| Crystal | Case | Method | Remark | Result |
|---|---|---|---|---|
| breakup of surface-bound CH3OH into adsorbed CH3 and OH fragments on the (0001) face of ruthenium already carrying 5.9 C2H5 per square nanometer | cell cross-section 1.02 nm^2 | optB88-vdW//rev-vdW-DF2 | not checked against measurements | reaction energy with each species adsorbed separately -0.14 eV |
| the reaction Ir(EtCp)(chd)* + O* → Ir(chd)* + cyclo[C(CH2CH3)(O)CHCHCHCH]* on Ir(100) | chd: 1,3-cyclohexadiene | r2SCAN+rVV10//rev-vdW-DF2 | this method puts whole depositions too far uphill; an adsorbed state has a lower form, perhaps behind a barrier | reaction energy with each species adsorbed separately -3.81 eV |
| Rh(CH2CHCH)(CO)2(ads) → Rh(CO)2(ads) + CH2CHCH(ads) on Rh(100) | - | RPBE//rev-vdW-DF2 | this method puts whole depositions too far uphill | reaction energy with each species adsorbed separately -0.32 eV |
| decomposition of surface-bound CH3OH to surface-bound CH3O and H on Mo(321) with 2.7 coadsorbed CH2CHCH2 per nm² | cell cross-section 1.11 nm^2 | r2SCAN+rVV10//rev-vdW-DF2 | not checked against measurements; the layer rearranges into a higher form than its reference, and a lower one may exist | reaction energy with each species adsorbed separately -1.81 eV |
| the reaction Zr(MeCp)2* + H* → Zr(MeCp)* + MeCpH* on Al-terminated D023-ZrAl3(110) | MeCpH: 1-methylcyclopentadiene | RPBE//rev-vdW-DF2 | this method puts whole depositions too far uphill | reaction energy with each species adsorbed separately -0.45 eV |
| amorphous InGaZnO4 | reaction Ga-O + CH3OH → Ga-OCH3 + H-O of one molecule with one Ga-O bond, at one 1.84 Å bond picked for a low transition state, with the attacked Ga bonded to 4 O, and the leaving O to 3 Ga at angles of 114° and 152° to the bond | r2SCAN on r2SCAN+rVV10 geometries | the same calculation in r2SCAN+rVV10 missed its lab check on reaction energies; a learned potential made the glass; other bonds change too; the search is unsure in glasses with a metal; the attacked bond doesn't fully break | energy of the product minus that of the free molecule plus the empty glass 1.03 eV |
| the reaction AlH3* + NiCl2* → AlH3Cl* + NiCl* on Al-terminated NiAl(100) | - | optB88-vdW//rev-vdW-DF2 | this method puts whole depositions too far uphill | reaction energy with each species adsorbed separately -0.03 eV |
| dissociation step *CH3CH(CH3)NCC → *CH3CH(CH3)N + *C2 on the (110) facet of CoSi2 terminated by both Co and Si | - | rev-vdW-DF2 | not checked against measurements | reaction energy with each species adsorbed separately -0.35 eV |